{"compound": "ZnS2O6F2", "space_group": "P-3", "system": "temp. 300 K", "method": "r2SCAN+rVV10", "four phonon percent of heat carrying phonons scattering": 10, "tunnelling percent of conductivity": 11}